Computed values

PBE+D3(BJ) run on AuBiF4 (Cmmm) finished: lattice constant a = 7.514 Å, lattice constant b = 8.247 Å, lattice constant c = 3.763 Å, density = 6.864 g/cm³, mean distance to the nearest neighbour = 2.301 Å
SevenNet-0 (machine-learned potential) run on ordered Ca₀.₅Sr₀.₅SnO₃ (P4/mmm) finished: volume = 13.7 Å³ per atom
GGA-PBE run on MnIr₅In₂B₂ (P4/mbm) finished: formation energy = -0.13 eV per atom
PBE0 run on Mg3Zn5O8 (Pm), Pm order with 46% unlike pairs finished: theoretical smallest direct gap = 4.074 eV
GGA-PBEsol run on PtPdSi₂ (Pmn2₁), uniaxial strain ∥ [010]: -1.5% finished: density of states within about 0.2 eV of the Fermi level = 0.228 states/eV per atom, energy relative to the unstrained cell = 2.232 meV/atom, uniaxial stress, positive in tension = -3.156 GPa
MACE-MPA-0 (machine-learned potential) run on Pb₂ZrNbO₆ (R3m) finished: formation energy = -2.34 eV per atom
rev-vdW-DF2 run on SnGe₅ (Imm2) finished: volume = 26.1 Å³ per atom
r²SCAN run on FePtNi₆ (Cmcm), biaxial ε∥ = +1.5%, (010) plane finished: magnetic moment = 0.99 μB per atom